DFT results

## Au2In2Sb [P3m1], at 1 gigapascals
DFT-r2SCAN results
calculated bandgap: 0.00 eV

## NbWAgCu [Pmm2]
DFT-PBEsol results
near-Fermi-level density of states (DOS, window half-width ≈ 0.2 eV): 0.708 states/eV per atom
average v_F: 4.167 10⁵ m/s

## CsUAuTe3 [Cmcm], (010)-plane biaxial strain: +2.4%
DFT-PBEsol results
calculated bandgap: 0.00 eV

## SrHfO3 [R-3c]
DFT-PBEsol results
mean atomic volume: 13.5 Å3/atom